Crystal	Space group	Case	Functional	Remark	Result
elementary step cyclo[C(CH$_{2}$CH$_{3}$)(SiI)CHCHCHCH]* → (EtCp)* + SiI* on Ni/Si-terminated (010) NiSi in the b < a < c axis convention	-	-	RPBE//rev-vdW-DF2	not checked against measurements	ΔE$_{r}$ (each adsorbed species calculated separately) -0.65 eV
Pt	Fm$\bar{3}$m, No. 225	free-standing (111) nanofilm (thickness 0.68 nm), 3 atomic layers thick, top surface covered by an ordered nitrogen overlayer at 7.5 atoms nm⁻², T = 300 K, current ∥ [10$\bar{1}$]	PBEsol + non-self-consistent spin-orbit coupling	not checked against measurements	width-normalized ballistic conductance at ΔE$_{F}$ = -0.2 eV 8.34 G₀/nm; width-normalized ballistic conductance at ΔE$_{F}$ = -0.1 eV 7.97 G₀/nm; width-normalized ballistic conductance at ΔE$_{F}$ = +0.1 eV 7.58 G₀/nm; width-normalized ballistic conductance at ΔE$_{F}$ = +0.2 eV 7.70 G₀/nm
zinc-blende GaAs	-	oxygen–tin complex (O$_{\mathrm{As}}$–Sn$_{\mathrm{Ga}}$), charge +1, spin 1/2, about C3v symmetry, nucleus: As with 3 Ga at 2.46 to 2.47 Å and 1 Sn at 2.61 Å, 2.61 Å from the atom with the most spin, mean of 3 alike	PBEsol on HSE06 geometries	this charge is never the stable one; the isotropic part lacks core polarization; in a test radical the isotropic part was over 25% off the all-electron value	⁷⁵As isotropic hyperfine coupling constant a$_{iso}$ 11.5 MHz; ⁷⁵As dipolar hyperfine coupling A$_{dip}$ (A∥ = A$_{iso}$ + 2A_dip) 27.1 MHz
Si vacancy near the SiO$_{2}$/4H-SiC(1$\bar{1}$00) interface	-	in 4H-SiC, 1.9 Å from interface 1, site coordinated by 4 C	hybrid DFT (HSE06)	one site in one model; this method missed its lab check	isotropic C$\bar{1}$3 hyperfine coupling of the atom with the largest spin density, charge state -1 65.4 MHz
gaseous WF5(OSiMe3)	-	name: pentafluoro(trimethylsiloxo)tungsten	G0W0@ωB97X-D3(BJ)//ωB97X-D3(BJ)	not checked against measurements	E$_{B}$ of occupied level 7 (numbered from the HOMO, degenerate levels grouped) 14.8 eV; E$_{B}$ of occupied level 8 (numbered from the HOMO, degenerate levels grouped) 15.2 eV; E$_{B}$ of occupied level 9 (numbered from the HOMO, degenerate levels grouped) 15.2 eV; E$_{B}$ of occupied level 10 (numbered from the HOMO, degenerate levels grouped) 15.2 eV; E$_{B}$ of occupied level 11 (numbered from the HOMO, degenerate levels grouped) 15.3 eV; E$_{B}$ of occupied level 12 (numbered from the HOMO, degenerate levels grouped) 15.6 eV
a single W adatom on two layers of pseudomorphic Pt on Ir(111)	-	-	transition-state theory on RPBE with r2SCAN+rVV10's prefactor	not checked against measurements; the added element's arrangement is assumed; the prefactor is assumed, and may be tenfold off	surface exchange rate per path for the adatom at 25 °C 160 s⁻¹; surface exchange rate per path for the adatom at 100 °C 20000 s⁻¹; surface exchange rate per path for the adatom at 250 °C 4.9e+06 s⁻¹; surface exchange rate per path for the adatom at 400 °C 1e+08 s⁻¹
TiF$_{4}$ on Al-terminated Al$_{3}$Ti(110) with a preadsorbed C$_{2}$H$_{5}$ density of 5.7 × 10¹⁴ cm⁻²	-	slab cell with a surface area of 1.4 nm²	rev-vdW-DF2	the surface itself rearranges; the layer rearranges into a higher form than its reference, and a lower one may exist; an adsorbed state may be short-lived	adsorbate-induced work function change -0.09 eV; top harmonic vibrational frequency of the adsorbed species 509 1/cm
amorphous ternary oxide containing indium and zinc in a mole ratio of 1 to 2	-	Zn atom (bonded to 5 O at 1.98 to 2.19 Å), non-defective cell, melt-quench realization 3	LAK on r2SCAN geometries	such values missed their lab check; a learned potential made the glass	zinc-67 quadrupolar coupling C_Q -7.1 MHz
in-plane Ti diffusion along the coincidence interface between Cu(111) and Si-terminated 3C-SiC(111)	-	13:9 lattice match, 13.9° rotation, strains of -1.4% and -1.4% in SiC	RPBE	the same calculation in r2SCAN missed its lab check; an idealized interface	activation energy for diffusion along [$\bar{1}$01] (including any defect formation energy) 2.04 eV; activation energy for diffusion along [1$\bar{2}$1] (including any defect formation energy) 2.04 eV; activation energy difference relative to bulk diffusion, along the easiest direction 0.42 eV; lowest grain-boundary diffusion activation energy relative to bulk, including the segregation energy -0.46 eV
OH-terminated m-HfO$_{2}$(001) (7.6 bridging OH nm⁻²)	-	N atom (bonded to N) of intact adsorbed N2O, coverage = 0.95/nm2	PBEsol ΔSCF on r2SCAN+rVV10 geometries	its lab check passed, but had no case like this; less sure, as electrons probably drifted into a level that the hole pulls down	N 1s binding energy (referenced to the vacuum level of the adsorbate-free surface, calibrated to one measured line) 407.22 eV
single Pd adatom at a close-packed step on the Cu(100) surface	-	-	transition-state theory on r2SCAN+rVV10	this method missed its lab check on barriers	hop frequency per pathway along the bottom of the step at 25 °C 810000 s⁻¹; hop frequency per pathway along the bottom of the step at 100 °C 1.7e+07 s⁻¹; hop frequency per pathway along the bottom of the step at 250 °C 5.4e+08 s⁻¹; hop frequency per pathway along the bottom of the step at 400 °C 3.7e+09 s⁻¹
(101) surface of α-cristobalite SiO$_{2}$ with 4.9 Q³ silanols per nm²	-	reaction O-Ti(OtBu)3* + H2O → O-Ti(OH)(OtBu)2* + tBuOH (co-reactant's ligand exchange; following O-H* + Ti(OtBu)4 → O-Ti(OtBu)3* + tBuOH; the grafted Ti is bonded to one O of the surface), A$_{cell}$ = 1.63 nm²	HSE06-D3(BJ)//r2SCAN+rVV10 with a ωB97M-V cluster correction	r2SCAN+rVV10 missed its lab check on barriers; a higher saddle may lie on the way	activation energy E$_{a}$ measured from the adsorbed state 0.72 eV; ΔE$_{TS}$ (vs. separated reactants) -0.03 eV; reverse activation energy relative to the adsorbed products 0.31 eV; largest energy rise from any state to any later state along the reaction coordinate, including product desorption 1.03 eV
the gas-phase protolysis YCl3 + HI → YCl2I + HCl	-	-	ωB97X-D3(BJ)	-	entropy change of the reaction at 298 K and 1 bar 5.4 J/(mol K); ZPE correction to ΔH$_{rxn}$ 2.6 kJ/mol
vacant O site in amorphous In–Sn–Zn oxide (In:Sn:Zn = 4:1:1)	-	4-site average, 3 In + 1 Zn around O, E$_{F}$ = E$_{CBM}$, chemical potential from ½O$_{2}$	hybrid DFT (HSE06)	a learned potential made the glass; not checked against measurements	ΔE$_{f}$ (charge +2) 1.47 eV
3C-SiC (F-43m) with Mg on 6.25% of the C sites (3.0×10²¹ cm⁻³)	-	periodic array of neutral dopants, at the undoped r2SCAN lattice, site symmetry 3m, no spin-orbit coupling	DFT (r2SCAN)	not checked against measurements; another form is close in energy, and other methods may prefer it; one dopant per cell can't show mixed charge states	host-band free-carrier density normalised to the dopant density 0.00
a-In-Zn-O (In:Zn = 1:1) containing an H_i defect	-	162-atom cell, configuration 5	DD-PBE0 + transition-state theory with r2SCAN prefactors	a learned potential made the glass; the activation energy is too high, to judge by measurements	log10 of the Arrhenius prefactor of the diffusivity in cm²/s for charge +1 between 100 and 400 °C -0.7
SiH$_{4}$ on Si-terminated tetragonal WSi$_{2}$(112) with 14.5 preadsorbed O atoms per nm²	-	slab cell with a surface area of 1.24 nm²	rev-vdW-DF2	the surface itself rearranges; the layer has a lower arrangement that the search missed; may include a further rebuilding of the surface	minimum bond length from adsorbed-species hydrogen to surface silicon 1.86 Å; longest silicon-hydrogen bond length in the adsorbate 1.53 Å
6-atom Fe cluster on TiN(111) capped by 1 ML O occupying the N sites of the following layer	-	most stable structure located, not reacted with the substrate	RPBE	the same calculation in r2SCAN+rVV10 missed its lab check; a larger cell may hold a lower, longer shape; an idealized termination	ΔE for detaching one adatom to infinite separation on the surface 1.06 eV
4H-SiC	-	carbon–fluorine complex (C$_{\mathrm{Si}}$–F$_{\mathrm{C}}$), 4H polytype, charge +2, spin 1/2, on the hexagonal site of Si and the quasi-cubic site of C, about Cs symmetry, nucleus: F with 2 Si at 1.89 Å, part of the defect, 2.7 Å from the atom with the most spin	PBEsol on HSE06 geometries	-	N↑ − N↓ in the atom's Voronoi cell 0.034 electrons
amorphous In-Ga oxide (In:Ga = 1:2)	-	Ga atom (bonded to 5 O; 2.98 Å from the defect) at interstitial H (charge +1; as a hydroxyl; nearest metals Ga at 2.4 Å, Ga at 2.5 Å, In at 2.5 Å, Ga at 2.6 Å and In at 2.8 Å)	LAK on r2SCAN geometries	such values missed their lab check; a learned potential made the glass	⁷¹Ga quadrupolar coupling constant C_Q 25.6 MHz
cubic SrTiO$_{3}$ (Pm-3m) containing 6.2×10²⁰ cm⁻³ substitutional Hf on Ti sites (3.7% site fraction)	-	neutral dopants in a periodic supercell, undoped r2SCAN lattice parameters	DFT (r2SCAN)	not checked against measurements; forms that distort the whole host were lower	⟨Δa/a⟩ expected on full cell relaxation 0.192 %; fractional lattice constant change divided by dopant number density 3.09 Å³; calculated bandgap shift caused solely by the dopants' lattice strain -0.013 eV
BP (F-43m) with Cd on 3.12% of the B sites (1.3×10²¹ cm⁻³)	-	periodic array of neutral dopants, at the undoped r2SCAN lattice, no spin-orbit coupling	HSE06 on r2SCAN geometries	not checked against measurements; its carriers are neither clearly free nor bound; the valence band edge is ill-defined	calculated center of gravity of the in-gap impurity band relative to the valence-band maximum 0.26 eV; calculated onset of the in-gap impurity band (VBM set to zero) -0.02 eV; calculated high-energy edge of the impurity band in the forbidden gap, measured from the top of the valence band 0.53 eV; electron occupancy of the impurity band in the bandgap 75 %; Cd-projected weight of the in-gap impurity band 14 %; combined contribution of the sites adjacent to the Cd dopant to the in-gap defect band 30 %
the aqueous cleavage of the W-O bond of WO2(OH)-OWO2OH (a cluster model of WO3) by HF	-	6 further explicit waters, etchant at 1 mol/L, a path on which the metal first binds the new group	LC-ωPBE-D3(BJ)/SMD//B3LYP-D4	this method missed its lab check; includes the metal's uptake of water; the metal may hold too few waters; forms with a further bridge, which can be much lower, were left out	G$_{rel}$ of the product complex (25 °C, reference: infinitely separated reactants) -59.8 kJ/mol
lithium interstitial in amorphous W$_{36}$Si$_{14}$N$_{50}$	-	initial guess: largest voids, structure relaxed, mean across sites	RPBE on r2SCAN geometries	the same calculation in r2SCAN missed its lab check; a learned potential made the glass; an estimate, as the glass settled further at some sites; single hops understate the barrier to diffusion	E$_{sol}$(TS) of the lowest-barrier hop, ref. bulk Li -0.24 eV
extra tin atom in phosphosilicate glass with a 1:8 P-to-Si ratio	-	in charge state +3, E$_{F}$ = (E$_{VBM}$ + E$_{CBM}$)/2, averaged over the most favourable site per cell	PBEsol on r2SCAN geometries	not checked against measurements; the glass is a bond-switching model; charge or spin leaves the guest in some cells	solution energy relative to bulk Sn 6.33 eV; insertion energy relative to an isolated Sn atom 2.76 eV
vapor-phase conversion of HfI$_{4}$ and SiCl$_{3}$ into HfI$_{3}$ and SiCl$_{3}$I by an abstraction mechanism	-	-	transition-state theory with Eckart tunneling on r2SCAN-D4//ωB97X-D3(BJ)	not checked against measurements; part of the path wasn't followed, so the barrier may be higher; strong spin-orbit coupling is left out	base-10 logarithm of the limiting high-pressure rate constant k$_{∞}$ in cm³ molecule⁻¹ s⁻¹ at 100 °C -17.5; base-10 logarithm of the limiting high-pressure rate constant k$_{∞}$ in cm³ molecule⁻¹ s⁻¹ at 200 °C -16.7; base-10 logarithm of the limiting high-pressure rate constant k$_{∞}$ in cm³ molecule⁻¹ s⁻¹ at 300 °C -16.3; base-10 logarithm of the limiting high-pressure rate constant k$_{∞}$ in cm³ molecule⁻¹ s⁻¹ at 400 °C -16.0
P-3m1 HfS$_{2}$ doped with 1.7×10^21 cm^-3 V on Hf sites (11.1% substitution)	-	bulk layered structure, periodically repeated neutral impurities, r2SCAN+rVV10 lattice of the pure host, spin-orbit coupling not included	r2SCAN on r2SCAN+rVV10 geometries	not checked against measurements; one dopant per cell can't show mixed charge states	host-band free-carrier density normalised to the dopant density 0.00
cubic Sc2O3	Ia-3	vacancy of O next to interstitial H, charge +1, C1 symmetry, atom: the defect's H, with 4 Sc and 4 O as neighbours	DFT (r2SCAN)	the H fills the vacancy	maximum eigenvalue of the atom's 3×3 on-site Hessian block (all other atoms frozen) 4.81 eV/Å²; on-site IFC (intermediate axis, other atoms fixed) 3.30 eV/Å²; on-site IFC (softest axis, other atoms fixed) 2.70 eV/Å²; H − D isotopic difference in harmonic zero-point vibrational energy (ZPVE) 53 meV
the aqueous oxidation of the Si-Si bond of SiF2-Si on an edge of a ten-atom cage cut from silicon and capped with H, as on a (100) face (a cluster model of silicon) by ClO⁻	-	3 further explicit waters, etchant at 1 mol/L, one-step oxidation	ωB97M-V/C-PCM//B3LYP-D4	this method missed its lab check	G(reactant complex) − G(separated reactants) at 25 °C 33.6 kJ/mol; G$_{rel}$ of the product complex (25 °C, reference: infinitely separated reactants) -482.6 kJ/mol
bare (010) surface of β-Ga$_{2}$O$_{3}$	-	ligand transfer O* + Hacnac → O-H* + acnac* (acnac = 4-iminopent-2-en-2-olate), which hands acnac to a top Ga atom (originally bonded to 3 O), 1.37 nm² slab cell	HSE06-D3(BJ)//r2SCAN+rVV10	not checked against measurements; the surface is metastable, as it has a lower form	adsorption energy before reaction (negative if bound) -2.53 eV; reaction energy from the separated reactants to the product -3.00 eV; energy change of reaction from isolated reactants to product, with the surface in its lowest-energy structure found -3.95 eV
HF$_{2}$⁻-induced Ge–O bond breaking in the oxidized-SiGe model compound Ge(OH)$_{3}$-OSiH$_{3}$ in water	-	4 additional explicit water molecules, 1 M etchant, associative mechanism	ωB97M-V/C-PCM//B3LYP-D4	this method missed its lab check; the change with temperature is unreliable	log10 of the Eyring rate constant per bond (s⁻¹) at 80 °C and 1 M etchant 6.7
amorphous In-Ga-Zn-O (In:Ga:Zn = 3:2:1)	-	Ga atom (bonded to 4 O; to 5 O without the defect; 2.42 Å from the defect) at an O vacancy (charge +2; the missing O was bonded to 3 In and 1 Ga; nearest metals In at 2.3 Å, In at 2.4 Å, Ga at 2.4 Å, In at 2.5 Å and Ga at 3.7 Å)	LAK on r2SCAN geometries	such values missed their lab check; a learned potential made the glass	⁷¹Ga quadrupolar coupling constant C_Q 17.5 MHz